Calculated properties

Q: What does r²SCAN+rVV10 give for SrV2O2F8 (C2/m)?
A: The mean Bader charge (Sr) is 1.78 e, the mean Bader charge (V) is 2.44 e, the mean Bader charge (O) is -0.63 e and the mean Bader charge (F) is -0.67 e.